Calculated properties

| formula | space group | case | theory | remark | result |
|---|---|---|---|---|---|
| diamond cubic Si | Fd-3m | Au on Si's site next to interstitial F, charge 0, C1 symmetry, local vibrational mode: the only one found about its light atoms, mainly a stretch of Si-F | r2SCAN | the ground state's spin is unsure; further local modes may be missing | harm. freq. 826 cm-1; harmonic wavenumber for a supercell of 64 lattice sites with single-k-point sampling 813 cm-1; harmonic wavenumber for ²⁸Si → ³⁰Si substitution at a site 1.61 Å from the F atom of the defect 816 cm-1 |
| OH-terminated amorphous SiO2 (4.1 OH nm⁻²) | - | band of the O-H stretch of hydrogen-bonded OH bonded to Si (one mode per cell) at the reacting site after the step O-H* + SiPh(OMe)3 → O-SiPh(OMe)2* + MeOH, A_cell = 1.5 nm² | rev-vdW-DF2 | such values missed their lab check in r2SCAN+rVV10; one small patch, and a learned potential made the glass; the product may have lower forms | harm. freq. 3327 cm-1 |